First-principles data

At the ωB97M-V/C-PCM//B3LYP-D4 level, HF2⁻-mediated Sn–O bond breaking with NH4⁺ participation in the SnO2 model compound Sn(OH)3-OSn(OH)3 in water (pathway with the new ligand coordinating to the metal first, 3 additional explicit waters, preformed etchant complex at 1 mol/L) (remark: this method missed its lab check; the change with temperature is unreliable; the metal has fewer neighbors than in many solids, so may react far more easily than its film; the metal may hold too few waters; ωB97M-V's barriers on metals are below measured ones; forms with a further bridge, which can be much lower, were left out) shows a log10 of the pseudo-first-order Eyring rate constant per bond in s⁻¹ at 80 °C and 1 mol/L preassociated etchant of 4.5. At the PBE0-D3(BJ)/SMD//B3LYP-D4 level, the aqueous cleavage of the Si-C bond of Si(CH3)2(OH)-CH3 (a cluster model of a low-k organosilicate) by acid hydrolysis with H3O⁺ (3 further explicit waters, etchant at 1 mol/L, dissociative path) (remark: this method missed its lab check; the change with temperature is unreliable; probably too high, as the hydronium must stay beside the bond) shows a log10 of the reaction rate per bond in 1/s from the Eyring equation at 80 °C with 1 M etchant of -11.0 and a log10 of the reaction rate per bond in 1/s from the Eyring equation at 160 °C with 1 M etchant of -8.3. According to PBE0-D3(BJ)/SMD//B3LYP-D4, the aqueous oxidation of the Si-Si bond of SiH3-SiH3 (a cluster model of silicon) by H2O2 with NH3 (3 further explicit waters, etchant at 1 mol/L, its parts already together, multistep oxidation) (remark: this method missed its lab check; the change with temperature is unreliable) has a log10 of the pseudo-first-order Eyring rate constant per bond in s⁻¹ at 80 °C and 1 mol/L preassociated etchant of 0.2. At the DLPNO-CCSD(T)/CBS//B3LYP-D4 plus ωB97M-V/SMD solvation level, the rupture of the Si–N linkage upon NH2O⁻ attack on Si(NH2)3–NH2 (a molecular model of silicon nitride) in aqueous media (associative attack at 1 molar etchant, with 3 more water molecules included explicitly) (remark: this method missed its lab check; the change with temperature is unreliable; ωB97M-V's Si-N barriers are far below those from measured etch rates) shows a log10 of the reaction rate per bond in 1/s from the Eyring equation at 80 °C with 1 M etchant of 3.2. According to PBE0-D3(BJ)/SMD//B3LYP-D4, the aqueous cleavage of the B-O bond of [BF(OH)2-OH]⁻ by HF (3 further explicit waters, etchant at 1 mol/L, dissociative path) (remark: this method missed its lab check; the change with temperature is unreliable) has a log10 of the reaction rate per bond in 1/s from the Eyring equation at 80 °C with 1 M etchant of 6.9. According to r²SCAN-D4/SMD//B3LYP-D4, the aqueous cleavage of the Si-O bond of SiF3-OB(OH)3⁻ (a cluster model of borosilicate glass) by water (helped by H3PO4) (associative attack at 1 molar etchant, with 3 more water molecules included explicitly) (remark: this method missed its lab check; the change with temperature is unreliable) has a log10 of the reaction rate per bond in 1/s from the Eyring equation at 80 °C with 1 M etchant of 8.9 and a log10 of the reaction rate per bond in 1/s from the Eyring equation at 160 °C with 1 M etchant of 7.4. At the ωB97M-V/C-PCM//B3LYP-D4 level, H2SO4-mediated Si–O bond scission in the SiO2 model cluster Si(OH)2F-OSiH3 in water (3 extra explicit H2O, [preassociated etchant] = 1 M, associative mechanism) (remark: this method missed its lab check; the change with temperature is unreliable) shows a log10 of the pseudo-first-order Eyring rate constant per bond in s⁻¹ at 80 °C and 1 mol/L preassociated etchant of -0.2 and a log10 of the pseudo-first-order Eyring rate constant per bond in s⁻¹ at 160 °C and 1 mol/L preassociated etchant of 0.2. At the r²SCAN-D4/SMD//B3LYP-D4 level, the aqueous cleavage of the In-Sb bond of InCl2(H2O)-SbH2 (a cluster model of InSb) by HCl (3 further explicit waters, etchant at 1 mol/L, its parts already together, a path on which the metal first binds the new group) (remark: this method missed its lab check; the change with temperature is unreliable; the metal has fewer neighbors than in many solids, so may react far more easily than its film; the metal may hold too few waters; ωB97M-V's barriers on metals are below measured ones) shows a log10 of the pseudo-first-order Eyring rate constant per bond in s⁻¹ at 80 °C and 1 mol/L preassociated etchant of 1.3. According to PBE0-D3(BJ)/SMD//B3LYP-D4, the wet-etch reaction in which aqueous H3O⁺ hydrolyzes the P-O bond of PO(OH)2-OSi(OH)3 (a molecular model of phosphosilicate glass) (associative attack at 1 molar etchant, with 3 more water molecules included explicitly) (remark: this method missed its lab check; the change with temperature is unreliable; probably too high, as the hydronium must stay beside the bond) has a log10 of the reaction rate per bond in 1/s from the Eyring equation at 80 °C with 1 M etchant of -6.4 and a log10 of the reaction rate per bond in 1/s from the Eyring equation at 160 °C with 1 M etchant of -5.0. According to LC-ωPBE-D3(BJ)/SMD//B3LYP-D4, the aqueous oxidation of the Si-Ge bond of SiH(OH)2-GeH3 (a cluster model of SiGe) by H2O2 (3 further explicit waters, etchant at 1 mol/L, multistep oxidation) (remark: this method missed its lab check; the change with temperature is unreliable; ωB97M-V's barriers for Ge and SiGe are far above those from measured etch rates) has a log10 of the reaction rate per bond in 1/s from the Eyring equation at 80 °C with 1 M etchant of -6.1. According to LC-ωPBE-D3(BJ)/SMD//B3LYP-D4, the aqueous cleavage of the Zr-N bond of ZrF3-NHZr(OH)3 (a cluster model of the oxidised surface of a nitride of Zr) by OH⁻ (3 further explicit waters, etchant at 1 mol/L, hydrolysis) (remark: this method missed its lab check; the change with temperature is unreliable; the metal has fewer neighbors than in many solids, so may react far more easily than its film; the metal may hold too few waters; ωB97M-V's barriers on metals are below measured ones; forms with a further bridge, which can be much lower, were left out) has a log10 of the reaction rate per bond in 1/s from the Eyring equation at 80 °C with 1 M etchant of 6.2. According to ωB97M-V/C-PCM//B3LYP-D4, the aqueous cleavage of the Si-F bond of Si(OSiH3)3-F (a cluster model of fluorinated SiO2) by NH3 (associative attack at 1 molar etchant, with 3 more water molecules included explicitly) (remark: this method missed its lab check; the change with temperature is unreliable) has a log10 of the reaction rate per bond in 1/s from the Eyring equation at 80 °C with 1 M etchant of -3.7. According to LC-ωPBE-D3(BJ)/SMD//B3LYP-D4, the Hf-N bond-breaking reaction in wet etching of an oxidized hafnium nitride surface (modeled as the cluster Hf(OH)3-NHHf(OH)3) by aqueous OH⁻ (3 extra explicit H2O, [etchant] = 1 M, hydrolysis pathway) (remark: this method missed its lab check; the change with temperature is unreliable; the metal has fewer neighbors than in many solids, so may react far more easily than its film; the metal may hold too few waters; ωB97M-V's barriers on metals are below measured ones; forms with a further bridge, which can be much lower, were left out) has a log10 of the reaction rate per bond in 1/s from the Eyring equation at 80 °C with 1 M etchant of 5.8. At the ωB97M-V/C-PCM//B3LYP-D4 level, HF-mediated Si–Ge bond scission in the SiGe model cluster Si(GeH3)F2-GeH3 in water (associative attack at 1 molar etchant, with 3 more water molecules included explicitly) (remark: this method missed its lab check; the change with temperature is unreliable; ωB97M-V's barriers for Ge and SiGe are far above those from measured etch rates) shows a log10 of the reaction rate per bond in 1/s from the Eyring equation at 80 °C with 1 M etchant of 0.2. According to DLPNO-CCSD(T)/CBS//B3LYP-D4 plus ωB97M-V/SMD solvation, the aqueous cleavage of the In-N bond of [In(OH)3-NH2]⁻ (a cluster model of InN in an alkali) by HF (3 further explicit waters, etchant at 1 mol/L, a path on which the metal first binds the new group) (remark: this method missed its lab check; the change with temperature is unreliable; the metal has fewer neighbors than in many solids, so may react far more easily than its film; the metal may hold too few waters; ωB97M-V's barriers on metals are below measured ones) has a log10 of the reaction rate per bond in 1/s from the Eyring equation at 80 °C with 1 M etchant of 7.4. According to ωB97M-V/C-PCM//B3LYP-D4, the aqueous cleavage of the Si-N bond of Si(NHSiH3)2(NH2)-NHSiH3 (a cluster model of silicon nitride) by F⁻ (3 further explicit waters, etchant at 1 mol/L, associative path) (remark: this method missed its lab check; the change with temperature is unreliable; ωB97M-V's Si-N barriers are far below those from measured etch rates) has a log10 of the reaction rate per bond in 1/s from the Eyring equation at 80 °C with 1 M etchant of -0.8. At the PBE0-D3(BJ)/SMD//B3LYP-D4 level, the reaction of the OH⁻ anion with Ga(OH)2(H2O)–OGa(OH)2(H2O) (model compound for Ga2O3) that cleaves the Ga–O linkage in water (3 extra explicit H2O, [etchant] = 1 M, hydrolysis pathway) (remark: this method missed its lab check; the change with temperature is unreliable; the metal has fewer neighbors than in many solids, so may react far more easily than its film; the metal may hold too few waters; ωB97M-V's barriers on metals are below measured ones; forms with a further bridge, which can be much lower, were left out) shows a log10 of the reaction rate per bond in 1/s from the Eyring equation at 80 °C with 1 M etchant of 8.2. At the PBE0-D3(BJ)/SMD//B3LYP-D4 level, the cleavage of the Si–N bond of the silicon nitride cluster model Si(NH2)2F-NHSiH3 by HF in aqueous solution (no further explicit waters, etchant at 1 mol/L, associative path) (remark: this method missed its lab check; the change with temperature is unreliable; probably overstates the barrier, as another protonated group would leave first; ωB97M-V's Si-N barriers are far below those from measured etch rates) shows a log10 of the reaction rate per bond in 1/s from the Eyring equation at 80 °C with 1 M etchant of -5.1. According to PBE0-D3(BJ)/SMD//B3LYP-D4, the aqueous cleavage of the Si-N bond of Si(NH2)3-NHSi(OH)3 (a cluster model of silicon nitride) by HF2⁻ (3 further explicit waters, etchant at 1 mol/L, associative path) (remark: this method missed its lab check; the change with temperature is unreliable; probably overstates the barrier, as another protonated group would leave first; ωB97M-V's Si-N barriers are far below those from measured etch rates) has a log10 of the reaction rate per bond in 1/s from the Eyring equation at 80 °C with 1 M etchant of 6.5. At the PBE0-D3(BJ)/SMD//B3LYP-D4 level, the aqueous cleavage of the Hf-O bond of Hf(OH)3-OY(OH)2(H2O) (a cluster model of doped or mixed HfO2) by acid hydrolysis with H3O⁺ (3 extra explicit H2O, [etchant] = 1 M, hydrolysis pathway) (remark: this method missed its lab check; the change with temperature is unreliable; the metal has fewer neighbors than in many solids, so may react far more easily than its film; the metal may hold too few waters; ωB97M-V's barriers on metals are below measured ones; forms with a further bridge, which can be much lower, were left out) shows a log10 of the reaction rate per bond in 1/s from the Eyring equation at 80 °C with 1 M etchant of 7.3 and a log10 of the reaction rate per bond in 1/s from the Eyring equation at 160 °C with 1 M etchant of 8.4. According to PBE0-D3(BJ)/SMD//B3LYP-D4, Si-Si bond cleavage in SiH(OSiH3)(SiH3)-SiH3 (a cluster model of the native oxide on silicon) by OH⁻ in aqueous solution (associative attack at 1 molar etchant, with 3 more water molecules included explicitly) (remark: this method missed its lab check; the change with temperature is unreliable; rough, as its top isn't a saddle) has a log10 of the reaction rate per bond in 1/s from the Eyring equation at 80 °C with 1 M etchant of 5.8. At the r²SCAN-D4/SMD//B3LYP-D4 level, the aqueous oxidation of the Ge-Ge bond of GeH3-GeH3 (a cluster model of germanium) by H2O2 (single-step oxidation in 1 M etchant, 3 extra water molecules treated explicitly) (remark: this method missed its lab check; the change with temperature is unreliable; B3LYP-D4 and ωB97M-V disagree, so the saddle may be misplaced; ωB97M-V's barriers for Ge and SiGe are far above those from measured etch rates) shows a log10 of the reaction rate per bond in 1/s from the Eyring equation at 80 °C with 1 M etchant of -5.3. At the LC-ωPBE-D3(BJ)/SMD//B3LYP-D4 level, the splitting of the Zn(OH)(H2O)2-OZn(OH)(H2O)2 cluster at its Zn-O linkage by H2PO4⁻ in aqueous medium (model for IGZO, ITO and other In, Ga, Zn or Sn oxides) (3 additional explicit H₂O, etchant at 1 mol L⁻¹, path starting with binding of the new group at the metal center) (remark: this method missed its lab check; the change with temperature is unreliable; the metal has fewer neighbors than in many solids, so may react far more easily than its film; the metal may hold too few waters; ωB97M-V's barriers on metals are below measured ones; forms with a further bridge, which can be much lower, were left out) shows a log10 of the reaction rate per bond in 1/s from the Eyring equation at 80 °C with 1 M etchant of 9.1 and a log10 of the reaction rate per bond in 1/s from the Eyring equation at 160 °C with 1 M etchant of 9.8. According to ωB97M-V/C-PCM//B3LYP-D4, the reaction of the HF2⁻ ion with GeH(SiH3)F-H (a cluster model of SiGe) in water that breaks the Ge-H bond (associative attack at 1 molar etchant, with 3 more water molecules included explicitly) (remark: this method missed its lab check; the change with temperature is unreliable; ωB97M-V's barriers for Ge and SiGe are far above those from measured etch rates) has a log10 of the reaction rate per bond in 1/s from the Eyring equation at 80 °C with 1 M etchant of -6.2.